{"formula": "tetragonal Sr2Ta5O9 (100) surface", "sg": "P4/mmm", "xc": "r2SCAN", "E_surf [J m⁻²]": 1.4}
{"formula": "α-TiO (101) surface", "xc": "r2SCAN", "E_surf [J m⁻²]": 1.4}